GaReO5 [P212121, no. 19] was studied in r²SCAN, where its net magnetic moment equals 0.00 μB/atom.

Ga4SeS3 [P63/mmc, no. 194] was studied in r2SCAN+rVV10, where its volume equals 22.4 Å³/atom.

BaCo2Ge2 [I4/mmm] was studied in r²SCAN, where its density equals 6.58 g/cm³, its energy above competing phases equals 52 meV/atom, its cohesive energy equals 4.16 eV/atom and its states at Fermi level equals 0.29 per eV per atom.

Within r²SCAN, CaNi9Rh3Ge2As5 [Pm] is found to have a volume of 14.1 Å³/atom.

a Sc5Pd4Pt5ZnSn4(100) slab [Imm2, no. 44] was studied in r²SCAN, where its work function equals 4.02 eV.

Within r²SCAN, a WGa4(321) slab [Im-3m, no. 229] is found to have a work function of 4.29 eV.

BaSr4Zn2TiN6 [P4/nmm] was studied in a learned potential, on slabs that it relaxed and DFT didn't, where its mean surface energy of the equilibrium shape, from slabs that a learned potential relaxed and DFT didn't equals 0.71 J/m², its share of the equilibrium shape on its main form of face, from slabs that a learned potential relaxed and DFT didn't equals 44 %, its flatness of the equilibrium shape, from slabs that a learned potential relaxed and DFT didn't equals 1.62, its elongation of the equilibrium shape, from slabs that a learned potential relaxed and DFT didn't equals 1 and its sphericity of the equilibrium shape, from slabs that a learned potential relaxed and DFT didn't equals 0.82.

Mg2Ti3N2 [P-3m1, no. 164] was studied in r²SCAN, where its density equals 3.70 g/cm³, its energy above competing phases equals 70 meV/atom, its cohesive energy equals 4.99 eV/atom and its states at Fermi level equals 0.43 per eV per atom.